Simulation summary

| Compound | Case | Functional | Remark | Electronic energy of the third transition state relative to the separated reactants (Hf-O breaks) [kJ/mol] |
|---|---|---|---|---|
| Hf–O bond cleavage by F⁻ in the hafnium silicate cluster model HfF3-OSi(OH)3 in aqueous solution | extra explicit waters: 3, etchant: 1 M, path: new group binds to the metal first | ωB97M-V/SMD//B3LYP-D4 | this method missed its lab check; includes the metal's uptake of water; the metal may hold too few waters; forms with a further bridge, which can be much lower, were left out | -151.1 |